First-principles data

Ag2GeS4Sr (space group I222) by r²SCAN+rVV10 => calculated VBM–CBM gap 0.79 eV; vs experiment: Ag2GeS4Sr (tetragonal): band gap 1.73 eV
BiF6Kr2Sc (space group Fm-3m) by r²SCAN, of the electrons alone, at long wavelengths => optical refractive index 1.680, birefringence Δn 0.000
calcium bromide chloride (space group Pbca) by a symmetry test for polarity (on r²SCAN+rVV10's structure) => ideal polarisation reversal field 0.0 MV/cm
bismuth arsenide (space group R3m) by vdW-DF-cx => calculated VBM–CBM gap 0.00 eV